| Compound | Space group | System | Theory | Remark | Result |
|---|---|---|---|---|---|
| bixbyite In₂O₃ | Ia-3, no. 206 | point defect Ca(In), In(C2) site, q = +1, without phonon-carrier scattering, n_def = 1e20 cm⁻³ | r2SCAN + T-matrix and Boltzmann transport | this method missed its lab check on dopants that give free carriers | average phonon-defect scattering rate at 0.5 THz due to the mass difference only 0.0065 ns⁻¹; average phonon-defect scattering rate at 1 THz due to the mass difference only 0.098 ns⁻¹; average phonon-defect scattering rate at 1.5 THz due to the mass difference only 0.48 ns⁻¹; average phonon-defect scattering rate at 2 THz due to the mass difference only 1.5 ns⁻¹; average phonon-defect scattering rate at 3 THz due to the mass difference only 7.4 ns⁻¹; average phonon-defect scattering rate at 4 THz due to the mass difference only 28 ns⁻¹ |
| alpha-Ga₂O₃ | - | point defect W(Ga), defects of charge +3 at 1 × 10²⁰ cm⁻³, no scattering by free electrons or holes | HSE06 (partly with r2SCAN force constants) + T-matrix and Boltzmann transport | the same calculation in r2SCAN missed its lab check on dopants that give free carriers | average phonon-defect scattering rate at 1.5 THz due to the mass difference only 0.98 ns⁻¹; average phonon-defect scattering rate at 2 THz due to the mass difference only 4.9 ns⁻¹; average phonon-defect scattering rate at 3 THz due to the mass difference only 110 ns⁻¹; average phonon-defect scattering rate at 4 THz due to the mass difference only 60 ns⁻¹; average phonon-defect scattering rate at 6 THz due to the mass difference only 43 ns⁻¹; average phonon-defect scattering rate at 8 THz due to the mass difference only 39 ns⁻¹ |
| GaInO₄Zn | R3m, no. 160 | point defect W(Zn), ordered model, q = +4, n_def = 1×10²⁰ cm⁻³, without phonon-carrier scattering | r2SCAN + T-matrix and Boltzmann transport | this method missed its lab check on dopants that give free carriers; the real, disordered material conducts heat much less well | average phonon-defect scattering rate at 1.5 THz due to the mass difference only 3.8 ns⁻¹ |
| beta-CSi | - | point defect In(C), 1 × 10^20 defects per cm^3, each with charge +1 and 2 unpaired electrons, no phonon scattering by free carriers | PBEsol (partly with r2SCAN force constants) + T-matrix and Boltzmann transport | the same calculation in r2SCAN missed its lab check on dopants that give free carriers; leaves out scattering by the defect's spin or reorientation; rough, as its electronic state depends on the k-points | average phonon-defect scattering rate at 2 THz due to the mass difference only 1.4 ns⁻¹; average phonon-defect scattering rate at 3 THz due to the mass difference only 12 ns⁻¹; average phonon-defect scattering rate at 4 THz due to the mass difference only 99 ns⁻¹; average phonon-defect scattering rate at 6 THz due to the mass difference only 230 ns⁻¹; average phonon-defect scattering rate at 8 THz due to the mass difference only 76 ns⁻¹; average phonon-defect scattering rate at 12 THz due to the mass difference only 86 ns⁻¹ |
| zinc-blende InP | F-43m | Sr on In's site, charge -1, no free-carrier scattering, 1e20 defects/cm³ | r2SCAN + T-matrix and Boltzmann transport | this method missed its lab check on dopants that give free carriers | average phonon-defect scattering rate at 0.5 THz due to the mass difference only 0.0029 ns⁻¹; average phonon-defect scattering rate at 1 THz due to the mass difference only 0.062 ns⁻¹; average phonon-defect scattering rate at 1.5 THz due to the mass difference only 0.60 ns⁻¹; average phonon-defect scattering rate at 2 THz due to the mass difference only 4.9 ns⁻¹; average phonon-defect scattering rate at 3 THz due to the mass difference only 15 ns⁻¹ |
| monoclinic HfO2 | P21/c | As on O's site, threefold O site, charge +5, As relaxed off the site, like an interstitial beside a vacancy, no free-carrier scattering, 1e20 defects/cm³ | HSE06 (partly with r2SCAN force constants) + T-matrix and Boltzmann transport | the same calculation in r2SCAN missed its lab check on dopants that give free carriers; the host's anharmonic force constants fit less well than usual | average phonon-defect scattering rate at 1.5 THz due to the mass difference only 0.17 ns⁻¹; average phonon-defect scattering rate at 2 THz due to the mass difference only 0.68 ns⁻¹; average phonon-defect scattering rate at 3 THz due to the mass difference only 18 ns⁻¹; average phonon-defect scattering rate at 4 THz due to the mass difference only 14 ns⁻¹; average phonon-defect scattering rate at 6 THz due to the mass difference only 26 ns⁻¹; average phonon-defect scattering rate at 8 THz due to the mass difference only 40 ns⁻¹ |
| GaN | - | point defect Ni(Ga), 1 × 10^20 defects per cm^3, each with charge -1 and 2 unpaired electrons, no phonon scattering by free carriers | HSE06 (partly with r2SCAN force constants) + T-matrix and Boltzmann transport | the same calculation in r2SCAN missed its lab check on dopants that give free carriers; leaves out scattering by the defect's spin or reorientation; from a small supercell, whose images affect the defect strongly | average phonon-defect scattering rate at 1 THz due to the mass difference only 0.0011 ns⁻¹; average phonon-defect scattering rate at 1.5 THz due to the mass difference only 0.0056 ns⁻¹; average phonon-defect scattering rate at 2 THz due to the mass difference only 0.018 ns⁻¹; average phonon-defect scattering rate at 3 THz due to the mass difference only 0.11 ns⁻¹; average phonon-defect scattering rate at 4 THz due to the mass difference only 0.52 ns⁻¹; average phonon-defect scattering rate at 6 THz due to the mass difference only 3.9 ns⁻¹ |
| diamond cubic Si | Fd-3m | I on Si's site, charge +2, 1 unpaired electron, no free-carrier scattering, 1e20 defects/cm³ | r2SCAN + T-matrix and Boltzmann transport | this method missed its lab check on dopants that give free carriers; leaves out scattering by the defect's spin or reorientation | average phonon-defect scattering rate at 1 THz due to the mass difference only 0.39 ns⁻¹; average phonon-defect scattering rate at 1.5 THz due to the mass difference only 2.8 ns⁻¹; average phonon-defect scattering rate at 2 THz due to the mass difference only 16 ns⁻¹; average phonon-defect scattering rate at 3 THz due to the mass difference only 330 ns⁻¹; average phonon-defect scattering rate at 4 THz due to the mass difference only 88 ns⁻¹; average phonon-defect scattering rate at 6 THz due to the mass difference only 63 ns⁻¹ |